Calculations on La3Ga11 [Immm] with r2SCAN meta-GGA yield an Im ε_inter at ħω = 3 eV of 19 and an Im ε_inter at ħω = 5 eV of 6.4.